DFT results

Q: What does r2SCAN meta-GGA give for Sr2Sc2Sn2O (space group I4/mmm)?
A: The minimum Sc–O interatomic distance is 2.28 Å, the minimum Sr–O interatomic distance is 2.87 Å and the minimum Sc–Sn interatomic distance is 3.07 Å.

Task: estimate the r2SCAN+rVV10 result for ordered Cs₂.₅Li₀.₅Bi (space group P6₃/mmc, no. 194).
Answer: mean Bader charge on cesium atoms 0.64 e, mean Bader charge on lithium atoms 0.84 e and mean Bader charge on bismuth atoms -2.02 e